{"formula": "the gas-phase oxidative addition Ru(C6H6) + HI → RuH(C6H6)I", "xc": "PW6B95-D3(BJ)//ωB97X-D3(BJ) (ωB97X-V for some structures)", "remark": "the same calculation in ωB97M-V missed its lab check on transition metals' reaction enthalpies", "298 K reaction enthalpy [kJ mol⁻¹]": -253.9}
{"formula": "gaseous SnF2Cl", "case": "name: chlorodifluorotin", "xc": "PBE0-D3(BJ)//ωB97X-D3(BJ)", "remark": "not checked against measurements", "ionization energy without geometry relaxation [eV]": 10.53, "adiabatic ionisation potential (AIP) [eV]": 9.55, "EA_v [eV]": 3.34, "AEA [eV]": 4.01, "VDE (anion) [eV]": 4.46}
{"formula": "Mo(110) (clean surface)", "case": "TaCl5 adsorbed on a full inhibitor layer of (dimethylamino)trimethylsilane (bound by SiMe3(NMe2) → SiC5H14N* + ½ H2; 2.0 per nm²), less one molecule per cell,, 1.54 nm² cell", "xc": "transition-state theory on r2SCAN+rVV10", "remark": "not checked against measurements; with estimated vibrations", "Arrhenius activation energy Ea,des for desorption of the intact molecule, T = 400 °C [eV]": 4.80, "log10 of the frequency factor for molecular desorption in s⁻¹ at 400 °C": 17.6, "log10(k_des/s⁻¹) for molecular desorption at 250 °C": -28.6, "log10(k_des/s⁻¹) for molecular desorption at 400 °C": -18.3, "log10(k_des/s⁻¹) for molecular desorption at 550 °C": -11.8}
{"formula": "MFM capacitor at V = 0 (film: Pca21 Hf0.5Zr0.5O2 (111), both electrodes: Ru (0001))", "case": "6 cation planes thick, ordered alloy, hcp Ru strained to fit the film, abrupt single-domain model, polarization counted from cubic fluorite, with 1 O added for each outermost cation at its top interface, at the top electrode", "xc": "PBEsol with a finer k-mesh on r2SCAN+rVV10 geometries", "remark": "the same calculation in r2SCAN+rVV10 missed its lab check; includes any change in the interface's bonding", "change in electron Schottky barrier height on polarization reversal (P away from minus toward the electrode) [eV]": -0.02}
{"formula": "cyclo[C(C(CH3)2)CHCHC(CH2)CHCH](ads) → cyclo[C(C(CH2)(CH3))CHCHC(CH2)CHCH](ads) + H(ads) on Ru(0001)", "xc": "r2SCAN+rVV10//rev-vdW-DF2", "remark": "not checked against measurements", "reaction energy for separately adsorbed reactants and products [eV]": -0.58}
{"formula": "amorphous SiO2 film surface with an areal OH density of 4.1/nm²", "case": "reaction O-[C4H12NSi]* + HfCp(NMe2)3 → O-Hf(C5H5)(NMe2)2* + [C4H12NSi]NMe2 (HfCp(NMe2)3 = (cyclopentadienyl)tris(dimethylamido)hafnium) at a full inhibitor layer of bis(dimethylamino)dimethylsilane (bound by SiMe2(NMe2)2 + H* → SiC4H12N* + C2H7N; 2.1 per nm²), 1.45 nm² cell", "xc": "rev-vdW-DF2//r2SCAN+rVV10", "remark": "not checked against measurements; one patch of a glass that a learned potential made; the slab has a lower form", "reaction energy before product desorption, relative to the separated reactants [eV]": 0.85, "energy of the separated products relative to the separated reactants [eV]": -0.34}
{"formula": "zincblende AlAs", "case": "Co replacing Al, net spin 2 μB at charge 0 and 3 μB at charge -1", "xc": "HISS", "remark": "from an extrapolated curve; such values missed their lab check", "structural relaxation energy of the q = 0 state from the atomic positions of the q = -1 state [eV]": 0.15, "Huang–Rhys factor in charge state 0, starting from the geometry of charge state -1": 6.4}
{"formula": "gas-phase reaction Lu(NEtMe)3 → LuH(NEtMe)2 + MeN=CHMe", "xc": "transition-state theory on PBE0-D3(BJ)", "remark": "not checked against measurements; the saddle lies below the separated products", "common logarithm of the unimolecular rate coefficient in the high-pressure limit (s⁻¹), 200 °C": 0.1, "common logarithm of the unimolecular rate coefficient in the high-pressure limit (s⁻¹), 300 °C": 3.7, "common logarithm of the unimolecular rate coefficient in the high-pressure limit (s⁻¹), 400 °C": 6.3}
{"formula": "gas-phase reaction HfI4 + cyclo[OSiH2OSiH2OSiH2OSiH2] → Hf(OSiH2OSiH2OSiH2OSiH2I)I3", "case": "second reactant: a molecular model of a siloxane ring of four Si; surface modeled: silica", "xc": "PW6B95-D3(BJ)//ωB97X-D3(BJ)", "remark": "not checked against measurements; the new group bends back onto the metal, which a surface may not allow; the bond is only partly broken in the product", "298 K reaction enthalpy [kJ mol⁻¹]": -14.5}
{"formula": "the gas-phase dissociation SiMe2(NiPr2) → SiMe2 + NiPr2", "xc": "PBE0-D3(BJ)//ωB97X-D3(BJ)", "remark": "not checked against measurements", "dissociation energy at 0 K [eV]": 2.85}
{"formula": "NiSi2", "case": "open [11-2] step on the (111) surface, fluorite structure, unreconstructed, terrace ending in a whole Si-Ni-Si layer, one layer high, from the vicinal (132) surface with terraces 7.6 Å wide, lowest-energy edge termination in PBEsol at midway chemical potentials, whose least coordinated atom is Si with 5 neighbours, stoichiometric, for the Ni atom with 6 neighbours within 2.80 Å", "xc": "PBEsol", "z − z_bulk (z along the outward normal of the vicinal surface) [Å]": -0.12, "average bond length change relative to bulk [%]": -1.4, "occupied d-band center relative to the Fermi level [eV]": -2.87}
{"formula": "the reaction Co(iPr-dad)2(g) + Al(CH3)3(g) → CoAl(s) + 5 CH3CCH(g) + 4 HCN(g) + 17/2 H2(g)", "case": "iPr-dad: 1,4-diisopropyl-1,4-diazabutadiene", "xc": "r2SCAN+rVV10//rev-vdW-DF2", "remark": "this method missed its lab check, putting depositions too far uphill", "ΔE_rxn (electronic) [eV]": 19.78, "reaction free energy at 200 °C with each gas at 1 bar [eV]": 6.65, "reaction free energy at 300 °C with each gas at 1 bar [eV]": 4.41, "reaction free energy at 400 °C with each gas at 1 bar [eV]": 2.17}
{"formula": "β-PbF2 (111) surface", "case": "reaction Pb* + F* + Sn(acac)2(g) → Pb(acac)* + SnF(acac)(g) at a top Pb atom (originally bonded to 7 F), 1.35 nm² cell", "xc": "rev-vdW-DF2//r2SCAN+rVV10", "remark": "not checked against measurements", "energy change on ligand uptake [eV]": 0.19}
{"formula": "amorphous HfO2 film surface with an areal OH density of 6.7/nm²", "case": "inhibitor layer of ethanol (bound by EtOH + OH* → C2H5O* + H2O), 1.19 nm² cell", "xc": "optB88-vdW//r2SCAN+rVV10", "remark": "r2SCAN+rVV10 missed its lab check on layers' densities and losses; one patch of a glass that a learned potential made", "coverage-dependent reaction energy per added molecule (0 to 0.8 molecules per nm²) [eV]": -0.19, "coverage-dependent reaction energy per added molecule (0.8 to 1.7 molecules per nm²) [eV]": -0.30, "coverage-dependent reaction energy per added molecule (1.7 to 2.5 molecules per nm²) [eV]": -0.20, "coverage-dependent reaction energy per added molecule (2.5 to 3.3 molecules per nm²) [eV]": -0.20, "coverage-dependent reaction energy per added molecule (3.3 to 4.2 molecules per nm²) [eV]": -0.16, "coverage-dependent reaction energy per added molecule (4.2 to 5 molecules per nm²) [eV]": -0.18}
{"formula": "CCHC* decomposition to CHC* and C* over Si/Ti-terminated TiSi2(131) (C54 phase, a < b < c)", "xc": "optB88-vdW//rev-vdW-DF2", "remark": "not checked against measurements; the surface itself rearranges", "reaction energy for separately adsorbed reactants and products [eV]": 0.59}
{"formula": "gaseous CuCp(thf)", "case": "name: (cyclopentadienyl)(tetrahydrofuran)copper", "xc": "B2GP-PLYP-D3(BJ)//ωB97X-D3(BJ)", "remark": "not checked against measurements; the ion is at best metastable; a dipole-bound anion wouldn't show in this basis", "adiabatic EA (anion relaxes to weakly associated fragments) [eV]": -0.12}
{"formula": "tetragonal MoSi2", "sg": "I4/mmm, no. 139", "case": "Rh replacing Mo", "xc": "r²SCAN", "ΔV_rel, 225-site supercell [Å3]": -0.7, "shortest defect–Si distance [Å]": 2.63, "QTAIM charge of the Rh defect atom [e]": -0.77}
{"formula": "gas-phase reaction ScCl2I⁻ → ScClI⁻ + Cl", "xc": "ωB97M-V//ωB97X-D3(BJ)", "remark": "not checked against measurements", "energy of dissociation at 0 K [eV]": 5.47}
{"formula": "clean Si(001)-2×1", "case": "reaction AsH3(g) → AsH2* + H* (dissociative adsorption; AsH2 goes to the Si atom and H to the P atom) at the two atoms of one dimer (bare Si and bare P), 2.36 nm² cell", "xc": "r2SCAN+rVV10", "remark": "this method missed its lab check on barriers", "ΔE‡ measured from the infinitely separated reactants [eV]": 0.02, "reverse activation energy [eV]": 1.65}
{"formula": "gas-phase ion-pair formation e⁻ + Co(CO)2(NO)(NCMe) → Co(CO)(NO)(NCMe)⁻ + CO⁺ + e⁻", "case": "NCMe: acetonitrile", "xc": "B2GP-PLYP-D3(BJ)//ωB97X-D3(BJ)", "remark": "not checked against measurements", "thermochemical reaction threshold ΔE(0 K) [eV]": 15.05}
{"formula": "dipolar dissociation (DD) channel e⁻ + AlCl3 → Cl⁻ + [AlCl2]⁺ + e⁻ (gas phase)", "xc": "r2SCAN-D4//ωB97X-D3(BJ)", "remark": "not checked against measurements", "thermochemical reaction threshold ΔE(0 K) [eV]": 9.25}
{"formula": "Si-terminated TaSi2(10-12) with an adlayer of CH3C", "case": "1.53 nm² cell", "xc": "rev-vdW-DF2", "remark": "the surface itself rearranges", "work function at an adsorbate density of 10.5 nm⁻² [eV]": 3.42, "layer-averaged Bader charge of the adsorbates at a surface density of 10.5 nm⁻² [e]": -1.58}
{"formula": "amorphous In-Ga mixed oxide with a molar In-to-Ga ratio of 1:1", "case": "O atom (bonded to 2 In and 1 Ga; 2.52 Å from the defect) at interstitial H (charge -1; as H on metal; nearest metals Ga at 1.7 Å, Ga at 2.2 Å, In at 2.3 Å, In at 2.9 Å and Ga at 3.1 Å)", "xc": "r²SCAN", "remark": "such values missed their lab check; a learned potential made the glass; usually not the lowest form at this charge; includes a lasting rearrangement of the glass", "¹⁷O QCC (C_Q) [MHz]": 3.62, "electric field gradient asymmetry parameter": 0.14}
{"formula": "polar Pca2₁ phase of ZrO2 with 3.12 cat.% Te", "case": "stress-free, one quasi-random Zr31TeO64 cell", "xc": "PBEsol", "remark": "not checked against measurements", "arithmetic mean of the Voigt and Reuss bulk moduli [GPa]": 205, "shear modulus G (VRH) [GPa]": 102}